DFT results

PBE against the same mixture gives orthorhombic cesium manganese telluride Cs2Mn3Te4 [#72] (compare: mixture) a ΔE_PBE vs. competing-phase mixture of -89 meV atom⁻¹.
PBE against the same mixture predicts that Rb2PdC2 [P-3m1] (compare: mixture) has a ΔE_PBE vs. competing-phase mixture of 43 meV atom⁻¹.
PBE against the same mixture gives tetragonal lanthanum iridium arsenide LaIrAs [#109] (compare: mixture) a ΔE_PBE vs. competing-phase mixture of 26 meV atom⁻¹.
PBE against the same mixture predicts that Ta11W3Pt2Se2 [P4mm] (compare: mixture) has a ΔE_PBE vs. competing-phase mixture of 49 meV atom⁻¹.